First-principles data

rhombohedral AlInO3 (R32, No. 155), Sn at the In position, x_Sn = 25% / PBEsol+D3(BJ) (remark: doubtful: the k-mesh, or the interpolation on it, may be too coarse) / total spin magnetic moment of the cell 0.093 μ_B / largest atomic spin magnetic moment 0.028 μ_B
ScAl3O6 (R3), neutral Al vacancy (site 1 of 3), 40-atom cell / r²SCAN+rVV10 / total spin magnetic moment of the cell 3 μ_B / largest atomic spin magnetic moment 0.497 μ_B
rhombohedral copper chromium disulfide (R3m, No. 160), neutral antisite Cr on the Cu sublattice, 28-atom supercell / DFT-PBEsol / total spin magnetic moment of the cell 23.99 μ_B / largest atomic spin magnetic moment 3.042 μ_B
zinc-blende gallium phosphide (F-43m, No. 216), Si at the Ga position, x_Si = 12.5% / revTPSS (remark: doubtful) / total spin magnetic moment of the cell 0.028 μ_B / largest atomic spin magnetic moment 0.001 μ_B
ZrSiC2 (P3m1), P substituting for C (site 6 of 6), 1 in 18 / DFT-PBEsol (remark: doubtful: the moment doesn't fit the electron count, so bands are partly filled on this k-mesh) / total spin magnetic moment of the cell 0.750 μ_B / largest atomic spin magnetic moment 0.146 μ_B
rhombohedral C2SiTi (R3m, No. 160), P at the C position (next to 1 Si and 3 Ti), 1/14 substitution / DFT-PBEsol (remark: doubtful) / total spin magnetic moment of the cell 0.427 μ_B / largest atomic spin magnetic moment 0.046 μ_B
orthorhombic ordered Sn0.25Si0.75O2 (Cmmm, No. 65), neutral Si vacancy (site 1 of 2), 24-atom supercell / DFT (LDA) (remark: doubtful: the moment doesn't fit the electron count, so bands are partly filled on this k-mesh) / total spin magnetic moment of the cell 3.655 μ_B / largest atomic spin magnetic moment 0.438 μ_B
cubic ordered CdSe0.75S0.25 (P-43m, No. 215), neutral Cd vacancy, 32-atom supercell / PBEsol+D3 (remark: doubtful: the moment doesn't fit the electron count, so bands are partly filled on this k-mesh) / total spin magnetic moment of the cell 0.860 μ_B / largest atomic spin magnetic moment 0.127 μ_B
tetragonal scandium tantalate (I4_1md, No. 109), neutral antisite Ta on the Sc sublattice, 36-atom supercell / MS2 (remark: doubtful: the moment doesn't fit the electron count, so bands are partly filled on this k-mesh) / total spin magnetic moment of the cell 1.704 μ_B / largest atomic spin magnetic moment 0.406 μ_B
MgCdGa2Al2O8 (Imm2), neutral Mg-on-Al antisite, 28-atom cell / DFT-PBEsol / total spin magnetic moment of the cell 0.999 μ_B / largest atomic spin magnetic moment 0.124 μ_B
ordered GeS0.5Se0.5, Sb at the S position (site 1 of 2) in a sheet, x_Sb = 25% / DFT-PBE (remark: doubtful: the moment doesn't fit the electron count, so bands are partly filled on this k-mesh) / total spin magnetic moment of the cell 0.555 μ_B / largest atomic spin magnetic moment 0.057 μ_B
monoclinic ordered Sc0.6In0.4N (C2/m, No. 12), neutral In vacancy, 30-atom supercell / PW91 (remark: doubtful: the moment doesn't fit the electron count, so bands are partly filled on this k-mesh) / total spin magnetic moment of the cell 2.119 μ_B / largest atomic spin magnetic moment 0.249 μ_B
In2GaAlP4 (Pmm2), neutral P vacancy (next to 2 Ga and 2 In), 32-atom cell / DFT-PBEsol (remark: doubtful: the moment doesn't fit the electron count, so bands are partly filled on this k-mesh) / total spin magnetic moment of the cell 0.685 μ_B / largest atomic spin magnetic moment 0.074 μ_B
monoclinic LaNb2O8Y (C2, No. 5), neutral Nb self-interstitial, 24-atom supercell / DFT-PBEsol / total spin magnetic moment of the cell 1 μ_B / largest atomic spin magnetic moment 0.395 μ_B
tetragonal Ba2O6TiZr (P4mm, No. 99), neutral O vacancy (next to 2 Zr), 30-atom supercell / WC (remark: doubtful) / total spin magnetic moment of the cell 0.462 μ_B / largest atomic spin magnetic moment 0.117 μ_B
Ga5P2As2Sb (Cm), Fe substituting for Ga (next to 3 P and 1 Sb), 1 in 15 / DFT (LDA) (remark: doubtful: the moment doesn't fit the electron count, so bands are partly filled on this k-mesh) / total spin magnetic moment of the cell 3.978 μ_B / largest atomic spin magnetic moment 3.154 μ_B
Na2O (Fm-3m), neutral Na vacancy, 48-atom cell / r²SCAN+rVV10 / total spin magnetic moment of the cell 1 μ_B / largest atomic spin magnetic moment 0.151 μ_B
rhombohedral ordered Mg0.6Zn0.4O (R-3m, No. 166), neutral Zn vacancy, 40-atom supercell / DFT-PBEsol / total spin magnetic moment of the cell 1.98 μ_B / largest atomic spin magnetic moment 0.251 μ_B
ordered Hf0.5Ti0.5S2, neutral Ti vacancy in a sheet, 36-atom supercell / DFT-HSE06 / total spin magnetic moment of the cell 2 μ_B / largest atomic spin magnetic moment 0.328 μ_B
iron phosphorus trisulfide, neutral antisite P on the Fe sublattice in a sheet, 30-atom supercell / DFT (LDA) (remark: doubtful: the moment doesn't fit the electron count, so bands are partly filled on this k-mesh) / total spin magnetic moment of the cell 0.840 μ_B / largest atomic spin magnetic moment 0.057 μ_B
rhombohedral AlBi2FeO6 (R3, No. 146), Sn at the Bi position (site 2 of 2), 1/6 substitution / revTPSS / total spin magnetic moment of the cell 14 μ_B / largest atomic spin magnetic moment 3.940 μ_B
GaAl4P4As (Cm), neutral Al vacancy (site 1 of 4), 30-atom cell / mBJ / total spin magnetic moment of the cell 3 μ_B / largest atomic spin magnetic moment 0.332 μ_B
tetragonal O6Sr2TiZr (I4/m, No. 87), N at the O position (6-fold site), 1/18 substitution / vdW-DF-C09 / total spin magnetic moment of the cell 1 μ_B / largest atomic spin magnetic moment 0.590 μ_B
rhombohedral Li2MgMn3O8 (R-3m, No. 166), neutral antisite Mg on the Mn sublattice, 56-atom supercell / DFT-PBE / total spin magnetic moment of the cell 31 μ_B / largest atomic spin magnetic moment 2.430 μ_B